First-principles data

C6H10BF4N3O2 [P2_1, no. 4] was studied in r2SCAN+rVV10, where its mean Bader atomic volume of carbon equals 7.8 Å3, its mean Bader atomic volume of hydrogen equals 3.8 Å3, its mean Bader atomic volume of boron equals 1.0 Å3, its mean Bader atomic volume of oxygen equals 16.0 Å3, its mean Bader atomic volume of nitrogen equals 13.0 Å3 and its mean Bader atomic volume of fluorine equals 15.1 Å3.
Within r2SCAN, β-BBO is found to have a mean Bader atomic volume of barium of 25.5 Å3, a mean Bader atomic volume of boron of 1.6 Å3 and a mean Bader atomic volume of oxygen of 17.0 Å3.
LaIr3Pd2 [P6/mmm, no. 191] was studied in r2SCAN, where its mean Bader atomic volume of lanthanum equals 19.4 Å3, its mean Bader atomic volume of iridium equals 18.9 Å3 and its mean Bader atomic volume of palladium equals 15.5 Å3.
Within r2SCAN, AgCrGeS3 [Cmcm] is found to have a mean Bader atomic volume of silver of 21.5 Å3, a mean Bader atomic volume of chromium of 9.7 Å3, a mean Bader atomic volume of germanium of 16.3 Å3 and a mean Bader atomic volume of sulfur of 23.2 Å3.
Within r2SCAN, CuV2Se2S2 [F-43m, no. 216] is found to have a mean Bader atomic volume of copper of 13.8 Å3, a mean Bader atomic volume of vanadium of 9.8 Å3, a mean Bader atomic volume of selenium of 25.2 Å3 and a mean Bader atomic volume of sulfur of 22.4 Å3.
YVGe3 [P6_3/mmc, no. 194] was studied in r2SCAN, where its mean Bader atomic volume of yttrium equals 15.7 Å3, its mean Bader atomic volume of vanadium equals 11.4 Å3 and its mean Bader atomic volume of germanium equals 21.8 Å3.
Within r2SCAN+rVV10, TlGe2Se4 [Cm, no. 8] is found to have a mean Bader atomic volume of thallium of 31.5 Å3, a mean Bader atomic volume of germanium of 17.7 Å3 and a mean Bader atomic volume of selenium of 33.0 Å3.
Within r2SCAN+rVV10, C7H5Cl2NS [P21/c] is found to have a mean Bader atomic volume of carbon of 9.8 Å3, a mean Bader atomic volume of hydrogen of 5.5 Å3, a mean Bader atomic volume of nitrogen of 13.3 Å3, a mean Bader atomic volume of sulfur of 31.6 Å3 and a mean Bader atomic volume of chlorine of 28.1 Å3.